formula, space group, system, theory, remark, result
TaMo3Se8, Pm, "Bi substituting for Mo (BiMo) (site 3 of 3), 1 in 6", BEEF-vdW, -, mean density of states in a window of roughly ±0.4 eV centred on EF 0.402 states/eV per atom
A15 Ta3Sn, -, "Sb substituting for Sn (SbSn), 1 in 16", HISS, -, mean density of states in a window of roughly ±0.4 eV centred on EF 0.684 states/eV per atom
Zr3Ta2AlC2, P3m1, "Ga substituting for Al (GaAl), 1 in 4", PBEsol, -, mean density of states in a window of roughly ±0.4 eV centred on EF 0.632 states/eV per atom
Ir3B2, Fdd2, "neutral Ir on the B site (IrB), 30-atom cell", PBEsol, -, mean density of states in a window of roughly ±0.4 eV centred on EF 0.572 states/eV per atom
Sc2Ir6B, Fm-3m, "(111) surface, 13.8 Å film", LDA, doubtful: it includes the strain energy of another functional's geometry, surface energy 3.04 J m⁻²
NaDySe2, R-3m, "(11-20) surface, 4.1 Å film", HSE06, doubtful: this k-mesh is coarse for a metal, electron affinity χ 2.46 eV
InSnBi, I4mm, "(100) surface, 9.0 Å film", SOGGA, doubtful, mean density of states in a window of roughly ±0.2 eV centred on EF 0.523 states/eV per atom
Ir2BiSbSe2, P21, -, HSEsol, -, strong optical absorption onset E_onset at 10 μm⁻¹ 1.934 eV; R(589 nm) 48.58 %; refractive index at a wavelength of 589 nm 5.456; imaginary refractive index (589 nm) 0.874; refractive index at a wavelength of 193 nm 1.725; imaginary refractive index (193 nm) 2.483
MnFeCo2Ni4, P4/mmm, "Ir substituting for Co (IrCo) (next to 4 Mn and 8 Ni), 1 in 8", PBEsol, -, mean density of states in a window of roughly ±0.4 eV centred on EF 1.070 states/eV per atom; near-EF spin polarization -7.92 %; largest atomic spin magnetic moment 2.823 μ_B
TiTa8, I4/mmm, "(100) surface, 9.8 Å film", SOGGA, -, mean density of states in a window of roughly ±0.2 eV centred on EF 0.905 states/eV per atom
Sr2CaGa2Ge2, Immm, "neutral vacant Ca site (VCa), 35-atom cell, from the pure elements", vdW-DF, doubtful: it includes the strain energy of another functional's geometry, E_f 2.33 eV
VPdS2, P-6m2, "(11-20) surface, 9.2 Å film", TM, doubtful: it includes the strain energy of another functional's geometry, surface energy 1.24 J m⁻²
Pb6SSeTe4, P1, "neutral Pb-on-Te antisite (site 4 of 4), 36-atom cell, from the pure elements", HSE06, doubtful: it includes the strain energy of another functional's geometry, E_f 2.46 eV
V6Cr5Al, C2/m, "Ti substituting for V (next to 1 Al, 7 Cr and 6 V), 1 in 12", MACE-MPA-0 (machine-learned potential), -, energy of substitution 0.19 eV
CaAgGe2, P21/m, "(010) surface, 4.2 Å film", r²SCAN, -, mean density of states in a window of roughly ±0.2 eV centred on EF 0.694 states/eV per atom
Sc2Au3Ag, P4mm, "(110) surface, 5.0 Å film", r²SCAN, -, workfunction 3.95 eV